amorphous Ga-Zn-O with Ga:Zn = 2:1, Ga atom (bonded to 4 O; 3.46 Å from the defect) at interstitial H (charge +1; as a hydroxyl; nearest metals Ga at 2.4 Å, Ga at 2.5 Å, Zn at 2.5 Å, Ga at 2.6 Å and Ga at 3.4 Å); r²SCAN (remark: not checked against measurements; a learned potential made the glass; includes a lasting rearrangement of the glass; without the cell's charged background, about 0.2 eV higher per unit of positive charge; with the core hole its sign may differ); initial-state Ga 1s binding-energy shift (relative to its element's mean in the defect-free film): -0.08 eV; initial-state Ga 1s binding-energy shift (relative to the same atom without the defect): 0.23 eV